First-principles data

PdPt3Ge2 in Pmc21 by DFT (r2SCAN) => a-axis length 3.732 Å, b 7.604 Å, length of lattice vector c 6.573 Å, ρ 14.90 g/cm3, average nearest-neighbour interatomic distance 2.438 Å, mean bond length at the Pd site for 11-fold coordination 2.848 Å
Al5 Ni2 Zr1 in No. 12 by DFT (r2SCAN) => a-axis length 5.649 Å, b 5.648 Å, length of lattice vector c 7.768 Å
Ag1 Ba1 F1 Se1 in No. 129 by DFT (r2SCAN) => a-axis length 4.354 Å, length of lattice vector c 9.485 Å
Cu4 P2 Sc1, (11-20)-oriented slab, with a thickness of about 8 Å, orientation given in the ordered crystal's own axes by DFT (PBEsol) => a-axis length 6.763 Å, b 7.290 Å, average nearest-neighbour interatomic distance 2.344 Å, geometric thickness (center to center of the outermost atoms) 6.020 Å
Au4 Mg2 Rh1 in No. 139 by DFT (r2SCAN) => a-axis length 5.546 Å, length of lattice vector c 8.194 Å
Mo1 Si8 V2 W1 in No. 10, Bi_{Si} (next to 1 Mo, 5 Si, 2 V and 2 W), 1/16 substitution by DFT (r2SCAN) => a-axis length 6.402 Å, b 3.218 Å, length of lattice vector c 8.523 Å, mean distance between the dopant and its 10 nearest neighbours 2.745 Å, ΔV_atom/V_atom 4.331 %
O5 Pd1 Se2 in No. 15, Cu_{Pd}, 1/4 substitution by r2SCAN+rVV10 => a-axis length 12.18 Å, b 5.440 Å, length of lattice vector c 7.241 Å, mean distance between the dopant and its 4 nearest neighbours 1.939 Å, ΔV_atom/V_atom -1.025 %
Ga3 In4 N7 in No. 8, C_{N} (site 6 of 7), 1/21 substitution by DFT (r2SCAN) => a-axis length 5.850 Å, b 3.378 Å, length of lattice vector c 19.66 Å, mean distance between the dopant and its 4 nearest neighbours 2.140 Å, ΔV_atom/V_atom 0.313 %
As2 Ga4 N1 Sb1 in No. 82 by DFT (r2SCAN) => a-axis length 5.523 Å, length of lattice vector c 10.83 Å
Co1 Ga2 Mn1 in No. 139, Sn_{Ga}, 1/16 substitution by DFT (PBEsol) => a-axis length 3.888 Å, length of lattice vector c 6.579 Å, mean distance between the dopant and its 12 nearest neighbours 2.671 Å, ΔV_atom/V_atom 1.703 %
V15 W1 in No. 65, Ti_{V} (site 4 of 7), dopant: Ti, 6.67% by DFT (r2SCAN) => a-axis length 6.016 Å, b 8.587 Å, length of lattice vector c 8.449 Å, mean distance between the dopant and its 8 nearest neighbours 2.638 Å, ΔV_atom/V_atom 1.615 %
In2 N4 Sc1 Y1 in No. 139 by DFT (r2SCAN) => a-axis length 4.695 Å, length of lattice vector c 9.355 Å
Ba2 Bi1 Nb1 O6 in No. 12 by hybrid DFT (HSE06) => a-axis length 10.43 Å, b 6.032 Å, length of lattice vector c 6.087 Å, ρ 7.142 g/cm3, average nearest-neighbour interatomic distance 2.164 Å, angle between the a and c axes of the conventional cell 125.2 degrees
Fe1 Mn3 P2 in No. 6, Cu_{Fe}, 1/4 substitution by DFT (r2SCAN) (remark: doubtful) => a-axis length 6.094 Å, b 3.548 Å, length of lattice vector c 6.872 Å, mean distance between the dopant and its 4 nearest neighbours 2.338 Å, ΔV_atom/V_atom 2.698 %
C1 Pb1 Ti2 in No. 12 by DFT (r2SCAN) => a-axis length 5.588 Å, b 3.221 Å, length of lattice vector c 7.239 Å, ρ 8.305 g/cm3, average nearest-neighbour interatomic distance 2.373 Å, mean bond length at the Pb site for 12-fold coordination 3.145 Å [expt.: C1 Pb1 Ti2 (P63/mmc): density 8.55 g/cm³ (theoretical density from lattice parameters)]
As3Se2 in R-3m, Pb substituting for As (3-fold site), 1 in 21 by r2SCAN+D3(BJ) => a-axis length 3.793 Å, length of lattice vector c 28.00 Å, mean distance between the dopant and its 3 nearest neighbours 2.811 Å, ΔV_atom/V_atom 3.668 %
carborundum in No. 156, Re_{Si} (site 1 of 5), 1/20 substitution by DFT (r2SCAN) => a-axis length 3.093 Å, length of lattice vector c 12.68 Å, mean distance between the dopant and its 4 nearest neighbours 1.998 Å, ΔV_atom/V_atom 1.762 %
M-type gadolinium orthotantalate in No. 15, vanadium on the Ta site, 1/4 substitution by DFT (PBEsol) => a-axis length 7.025 Å, b 11.05 Å, length of lattice vector c 5.037 Å, mean distance between the dopant and its 4 nearest neighbours 1.749 Å, ΔV_atom/V_atom -0.751 %
chalcopyrite AgAlS₂, erbium at the silver position, substitution level 1/8 by DFT (PBEsol) => a-axis length 5.708 Å, length of lattice vector c 10.41 Å, mean distance between the dopant and its 4 nearest neighbours 2.665 Å, ΔV_atom/V_atom 2.480 %
rhombohedral dichromium triselenide, Co_{Cr} (site 2 of 3), dopant: Co, 25% by DFT (r2SCAN) => a-axis length 6.278 Å, length of lattice vector c 16.89 Å, mean distance between the dopant and its 6 nearest neighbours 2.472 Å, ΔV_atom/V_atom -6.054 %
Mg2 S4 Se1 Zn3 in No. 44 by DFT (r2SCAN) => a-axis length 3.915 Å, b 3.927 Å, length of lattice vector c 27.86 Å
Ba3 Ga4 Si2 in No. 12, Cu_{Si}, 1/6 substitution by DFT (r2SCAN) => a-axis length 12.66 Å, b 4.337 Å, length of lattice vector c 9.053 Å, mean distance between the dopant and its 3 nearest neighbours 2.450 Å, ΔV_atom/V_atom 0.478 %
palladium monoselenide in No. 131 by DFT (r2SCAN) => a-axis length 3.674 Å, length of lattice vector c 6.481 Å, ρ 7.037 g/cm3, average nearest-neighbour interatomic distance 2.450 Å, closest atom–atom distance 2.450 Å [expt.: PdSe (P42/m): density 7.8 g/cm³]
K1 O8 S2 V1 in No. 148 by DFT (r2SCAN) => a-axis length 4.803 Å, length of lattice vector c 23.69 Å [expt.: a = 4.781, c = 23.545 Å (single crystal, 143 K)]